First-principles data

* reaction HfNI3* + H* → HfNI2* + HI* on the Hf/N-terminated HfN(100) surface: harmonic transition-state theory on rev-vdW-DF2 (remark: this method missed its lab check on barriers; freeing the products takes more than this barrier; a much lower path may exist; the path's real top is probably higher; only an estimate, as no saddle converged; a reactant or product has no intact minimum) base-10 logarithm of the per-site forward rate constant in s⁻¹ at 200 °C and unit coverages -13.0, base-10 logarithm of the per-site forward rate constant in s⁻¹ at 300 °C and unit coverages -8.5, base-10 logarithm of the per-site forward rate constant in s⁻¹ at 400 °C and unit coverages -5.3
* surface of dried amorphous SiO2, with exposed Si atoms under strain and 1.4 free OH per square nanometre, N atom (bonded to 2 C and Zr, and to Si of the surface; one of 2 alike) of intact adsorbed ZrCp(NMe2)3, coverage 0.69 per nm²: r2SCAN+rVV10 (remark: one small patch, and a learned potential made the glass; the surface is metastable, as it has a lower form; partly dissociated, with a bond stretched by over 18%; at best metastable, as a reacted form is lower) d_N-C 1.49 angstrom, d_N-Zr 2.52 angstrom, r(N_ads–Si_surf) 1.87 angstrom, vertical offset Δz from the highest non-H atom of the pre-adsorption surface 0.7 angstrom